[transition-state theory on optB88-vdW//r²SCAN+rVV10] amorphous SiO2 surface with an OH density of 4.1 nm⁻², reaction O-H* + ZrCl4 → O-ZrCl3* + HCl, 1.45 nm² cell, gas at 10 Pa (remark: not checked against measurements; one patch of a glass that a learned potential made; the slab has a lower form): Arrhenius activation energy of desorption of the gaseous product (250 °C) = 0.41 eV, log10 of the rate constant of desorption of the gaseous product in s⁻¹ (250 °C) = 11.7
[transition-state theory on optB88-vdW//r²SCAN+rVV10] amorphous Si3N4 with 4.3 NH2 and 4.3 NH per nm², reaction N-H* + WOCl4 → N-WOCl3* + HCl, 1.16 nm² cell, gas at 10 Pa (remark: not checked against measurements; its edge-sharing tetrahedra may be unusually reactive; one patch of a glass that a learned potential made; the slab has a lower form): Arrhenius activation energy of desorption of the gaseous product (250 °C) = 0.25 eV, log10 of the rate constant of desorption of the gaseous product in s⁻¹ (250 °C) = 12.2
[transition-state theory on ωB97M-V//r²SCAN+rVV10] amorphous Al2O3 surface with an OH density of 7.2 nm⁻², reaction O-H* + HfCpCl3 → O-Hf(C5H5)Cl2* + HCl (HfCpCl3 = trichloro(cyclopentadienyl)hafnium), 1.11 nm² cell, gas at 10 Pa (remark: not checked against measurements; one patch of a glass that a learned potential made; other bonds change too; the slab has a lower form; with estimated vibrations): Arrhenius activation energy of desorption of the gaseous product (250 °C) = 0.45 eV, log10 of the rate constant of desorption of the gaseous product in s⁻¹ (250 °C) = 11.0
[transition-state theory on HSE06-D3(BJ)//r²SCAN+rVV10] amorphous HfO2 surface with an OH density of 6.7 nm⁻², reaction C2H3O2* + H2 → AcOH + H* at a full inhibitor layer of acetic acid (bound by AcOH + OH* → C2H3O2* + H2O; 6.7 per nm²), 1.19 nm² cell, gas at 10 Pa (remark: r2SCAN+rVV10 missed its lab check on layers' densities and losses; one patch of a glass that a learned potential made; with estimated vibrations): Arrhenius activation energy of desorption of the gaseous product (250 °C) = 0.56 eV, log10 of the rate constant of desorption of the gaseous product in s⁻¹ (250 °C) = 11.4